Computed values

Compound  Symmetry  System  Functional  Substitutional energy [eV]
TaMoRu3Pt3  P-6m2  Pd_Pt, 1 in 9  PET-OMat-S (machine-learned potential)  0.49